According to PBE, In substituting for Al (site 4 of 5) in WMoAl10 (P312) (1 in 40) has a N(E) within ~0.4 eV of E_F of 0.200 states/eV per atom.
At the PBE+D3(BJ) level, Sn4S3Se2Te3 (Pm) shows a N(E) within ~0.4 eV of E_F of 0.282 states/eV per atom.
At the LDA level, rhombohedral Pt3Te5Se (R3) (remark: doubtful) shows a N(E) within ~0.4 eV of E_F of 0.365 states/eV per atom.
At the TPSS level, trigonal TaNbN (P31m) shows a N(E) within ~0.4 eV of E_F of 0.384 states/eV per atom.
At the rSCAN level, trigonal NbWSTe3 (P3m1) shows a N(E) within ~0.4 eV of E_F of 0.494 states/eV per atom.
At the r²SCAN level, Ag3Cu3Sn2 (Pm) shows a N(E) within ~0.4 eV of E_F of 0.226 states/eV per atom.
At the r²SCAN level, a neutral vacancy on the Te sublattice (VTe) (next to 3 Sb and 3 Te) in rhombohedral GeSb2Te4 (R-3m) (28-atom cell) shows a N(E) within ~0.4 eV of E_F of 0.492 states/eV per atom.
According to PBE, a Be dopant on a Cu site (BeCu) in tetragonal MgCuAs (P4/nmm) (1 in 8) has a N(E) within ~0.4 eV of E_F of 0.146 states/eV per atom.
At the PBEsol level, a Zn dopant on a Ni site (ZnNi) in tetragonal MgLa2Ni2 (P4/mbm) (12.5% Zn) shows a N(E) within ~0.4 eV of E_F of 0.765 states/eV per atom.
At the PBEsol level, N substituting for B in Fe2B (I4/mcm) (1 in 8) shows a N(E) within ~0.4 eV of E_F of 0.855 states/eV per atom, a spin polarization P close to the Fermi level of -12.49 %, a M_tot per cell of 27.59 μ_B and a largest atomic spin magnetic moment of 1.796 μ_B.
At the PBE level, a neutral vacancy on the Si sublattice (VSi) (next to 2 Si, 4 Ti and 3 Zr) in orthorhombic ZrTiSi2 (Pmn21) (32-atom cell) shows a N(E) within ~0.4 eV of E_F of 0.516 states/eV per atom.
At the r²SCAN level, a N dopant on a C site (NC) (site 5 of 6) in trigonal NbSiC2 (P3m1) (1 in 18) shows a N(E) within ~0.4 eV of E_F of 0.162 states/eV per atom.
At the PBEsol level, neutral Ru on the Co site (RuCo) in tetragonal Mo2RuCo (P4/mmm) (32-atom cell) shows a N(E) within ~0.4 eV of E_F of 0.920 states/eV per atom.
At the PBEsol level, a neutral vacancy on the Ga sublattice (VGa) (site 4 of 4) in monoclinic In2Ga4PSb5 (Pm) (24-atom cell) shows a N(E) within ~0.4 eV of E_F of 0.330 states/eV per atom.
According to PBE+D3(BJ), a neutral O interstitial (O_i) in hexagonal NbSeTe (P-6m2) (24-atom cell) (remark: doubtful) has a N(E) within ~0.4 eV of E_F of 0.748 states/eV per atom.
At the WC level, hexagonal TaNbC2 (P-6m2) shows a N(E) within ~0.4 eV of E_F of 0.425 states/eV per atom.
According to PBEsol, an Al dopant on a Ge site (AlGe) (site 3 of 4) in monoclinic Ge4Si3C3 (Cm) (1 in 12) has a N(E) within ~0.4 eV of E_F of 0.205 states/eV per atom.
According to PBEsol, a Mn dopant on a Ni site (MnNi) in CrB-type ZrNi (8.33% Mn) has a N(E) within ~0.4 eV of E_F of 0.826 states/eV per atom.
At the LDA level, a neutral V vacancy in VW2N3 (R32) (24-atom cell) shows a N(E) within ~0.4 eV of E_F of 0.325 states/eV per atom.
According to PBE, trigonal TiTaTe4 (P-3m1) has a N(E) within ~0.4 eV of E_F of 0.538 states/eV per atom.
At the LAK level, InAl2N2P (P3m1) shows a N(E) within ~0.4 eV of E_F of 0.047 states/eV per atom.
According to SCAN, a C dopant on a B site (CB) (7-fold site) in oP10-FeB4 (12.5% C) has a N(E) within ~0.4 eV of E_F of 0.399 states/eV per atom.
At the PBEsol level, Ta substituting for W (next to 4 Mo and 4 W) in W3Mo4 (R3m) (1 in 12) shows a N(E) within ~0.4 eV of E_F of 0.538 states/eV per atom.
At the r²SCAN level, trigonal Al3N2P (P3m1) shows a N(E) within ~0.4 eV of E_F of 0.089 states/eV per atom.
At the PBEsol level, a neutral N vacancy (site 3 of 3) in W4MoN5 (P-6m2) (40-atom cell) shows a N(E) within ~0.4 eV of E_F of 0.477 states/eV per atom.
According to PBEsol, a neutral F interstitial (F_i) in rhombohedral InAlNSb (R3m) (28-atom cell) has a N(E) within ~0.4 eV of E_F of 0.231 states/eV per atom.
According to LDA, NbWTe4 (P-6m2) has a N(E) within ~0.4 eV of E_F of 0.462 states/eV per atom.
According to PBE, Bi substituting for Ti (site 1 of 2) in ZrTi4N5 (Immm) (25% Bi) has a N(E) within ~0.4 eV of E_F of 0.398 states/eV per atom.
According to PBE, a neutral vacancy on the Ti sublattice (VTi) (site 1 of 3) in orthorhombic Ti4CN3 (Pmmm) (32-atom cell) has a N(E) within ~0.4 eV of E_F of 0.301 states/eV per atom.
According to PBE+D3(BJ), monoclinic Sn2Re2AsS7 (Cm) (far pair) has a N(E) within ~0.4 eV of E_F of 0.281 states/eV per atom.
At the WC level, hexagonal InAl3C3 (P-6m2) shows a N(E) within ~0.4 eV of E_F of 0.258 states/eV per atom.
At the PBEsol level, cubic La3Al (Pm-3m) shows a N(E) within ~0.4 eV of E_F of 1.131 states/eV per atom.